Computed values

TMS-silylated amorphous SiO2 with 2.1 O-SiMe3 and 2.1 OH per nm², O atom (in O3; bonded to O, and to C of the surface) of reacted O3 (turned into CH3O3 (with CH3 from the slab, on Si)), adsorbate coverage of 0.69 per nm²; HSE06 ΔSCF on r²SCAN+rVV10 geometries (remark: not checked against measurements; one small patch, and a learned potential made the glass; the surface is metastable, as it has a lower form; other products may be lower); core-level O 1s binding-energy shift (relative to O bonded to O in gaseous O3): -2.89 eV
BSG (Si30B8O72, B:Si = 4:15), one He atom; r²SCAN on r²SCAN+rVV10 geometries (remark: not checked against measurements; the glass is a bond-switching model); solution energy at the lowest site (from the free gas, negative if bound, median over 5 cells): -0.01 eV
CH2CCHCO/RuAl(110) with mixed Al/Ru termination; rev-vdW-DF2; net Bader charge on the adsorbate: -1.65 e; work function change on adsorption (one adsorbate per 1.01 nm²): -0.30 eV; highest harmonic wavenumber of the adsorbate: 3038 cm-1
clean TiN(100), F atom (bonded to Ti of the surface; one of 2 alike) of the adsorbed product of the step WF5* → WF4* + F* (earlier: WF6 dissociates at its bond to F), adsorbate coverage of 0.86 per nm²; r²SCAN on r²SCAN+rVV10 geometries (remark: the product may have lower forms); Bader charge of F (ground state): -0.66 e; Bader charge of F (with the core hole, counting its charge): 0.01 e; adsorbate's gain of Bader electrons with the core hole (which overstates the charge transfer): 0.44; range of the initial-state F 1s shifts over the like atoms (highest less lowest): 0.06 eV